First-principles data

[DFT (PBE)] beta-Ge₃N₄ in P6₃/m, #176: relative energy vs. the P31c polymorph = 2.68 meV per atom
[RPBE] Sn3N4 in I-43d (remark: doubtful: it includes the strain energy of another functional's geometry): relative energy vs. the P31c polymorph = 38.47 meV per atom
[DFT (PBEsol)] beta-Si₃N₄, relaxed from P63 (remark: doubtful: it includes the strain energy of another functional's geometry): relative energy vs. the P31c polymorph = -0.30 meV per atom